Computed values

Q: What does DFT-LDA give for the (110) facet of L10 CoNi (film thickness 8.6 Å)?
A: The magnetic moment is 1.18 μB/atom.

Q: What does DFT (PBE) give for LaMnSi (space group P4/nmm)?
A: The magnetic moment is 0.62 μB/atom.
In the lab, it shows a saturation moment per atom of 0.08 μB (PbFCl type).

Q: What does DFT (PBEsol) give for a (111) film of Au (about 12 Å thick, with Fe for the outermost Au)?
A: The magnetic moment is 1.19 μB/atom.

Task: estimate the DFT (PBE) result for the (111) surface of L12 MnPt3 (space group Pm-3m) (8.9 Å film).
Answer: magnetic moment 1.10 μB/atom

Q: What does DFT (PBE) give for the (10-10) surface of CoAg (space group R-3m) (5.5 Å film)?
A: The magnetic moment is 0.89 μB/atom.

Task: estimate the DFT (PBE) result for the vanadium tin sulfide VSn₂S₆ (space group C2/m, no. 12).
Answer: magnetic moment 0.12 μB/atom

Q: What does r2SCAN+rVV10 give for the (11-20) surface of O3-type NaCrS2 (space group R-3m) (7.1 Å film)?
A: The magnetic moment is 0.75 μB/atom.

Task: estimate the DFT (PBE) result for the (010) facet of cerium lanthanum aluminum silicide CeLaAl₂Si₂ (space group Imm2, no. 44) (film thickness 8.5 Å).
Answer: magnetic moment 0.18 μB/atom

Task: estimate the DFT (PBEsol) result for the yttrium chromium oxide YCrO₄ (space group I4₁/a, no. 88).
Answer: magnetic moment 0.17 μB/atom

Q: What does DFT (PBE) give for the (111) facet of L12 Fe₃Ga (space group Pm3̄m, no. 221) (film thickness 6.3 Å)?
A: The magnetic moment is 1.87 μB/atom.

Task: estimate the DFT-LDA result for the (101̄0) facet of α-MnTe (film thickness 3.7 Å) (remark: not the ground state).
Answer: magnetic moment 2.07 μB/atom

Q: What does DFT (PBE) give for L10 NiMn (space group P4/mmm)?
A: The magnetic moment is 2.19 μB/atom.

Task: estimate the revPBE result for NiCu (space group C2/m).
Answer: magnetic moment 0.10 μB/atom

Task: estimate the DFT (PBEsol) result for the (101̄0) facet of CoFe intermetallic (space group R3̄m, no. 166) (film thickness 3.6 Å) (remark: doubtful).
Answer: magnetic moment 2.26 μB/atom

Task: estimate the DFT (PBE) result for the (100) facet of iron nickel thallium sulfide FeNiTlS₂ (space group I4̄m2, no. 119) (film thickness 5.5 Å) (remark: not the ground state).
Answer: magnetic moment 0.06 μB/atom

Task: estimate the DFT-LDA result for the (100) facet of Fe₂CoNi intermetallic (space group Imm2, no. 44) (film thickness 7.4 Å).
Answer: magnetic moment 1.91 μB/atom